Calculated properties

formula; system; method; mean Bader charge of Hf [e]; mean Bader charge of Zr [e]; mean Bader charge of O [e]; mean Bader charge of N [e]
tetragonal (P42/nmc) Hf0.5Zr0.5O2 with N on 3.12% of the anion sites and compensating vacancies on 1.56% of the O sites; clamped to the polar phase's (111) plane at 0% biaxial strain, in its own lowest orientation, one quasi-random Hf16Zr16O61N2 cell; r2SCAN+rVV10; 2.73; 2.68; -1.36; -1.76